{"formula": "oxygen vacancy (V_O) close to the interface between amorphous La2O3 and amorphous SiO2", "case": "a-SiO2 side, 1.6 Å from interface 1, site with 2 Si nearest neighbors", "xc": "HISS", "remark": "one site in one model; a metastable level in HSE06; the defect moves or rebonds away from this site; a nearby site is lower; a lower state of another sort isn't counted; not converged with the cell's size; the same calculation in HSE06 missed its lab check", "+2/+1 CTL referenced to the VBM of amorphous La2O3 [eV]": 4.88}